{"compound": "B1 magnesium monoxide", "system": "sodium–sodium defect pair (Na_Mg–Na_Mg), charge 0, spin 1, about D2h symmetry, nucleus: Mg with 6 O at 2.07 to 2.20 Å, 4.5 Å from the atom with the most spin, mean of 4 alike", "method": "r2SCAN on HSE06 geometries", "remark": "HSE06, which gave the structure, may spread the hole too far; the isotropic part lacks core polarization", "A_iso(²⁵Mg) [MHz]": 0.55, "anisotropic ²⁵Mg hyperfine coupling constant b (A∥ = a + 2b) [MHz]": -0.10}